## rhombohedral Si3C2 (space group R3m), (0001) in-plane biaxial strain of -1.5%
rev-vdW-DF2 results
strain component in the direction normal to (0001): 0.875 %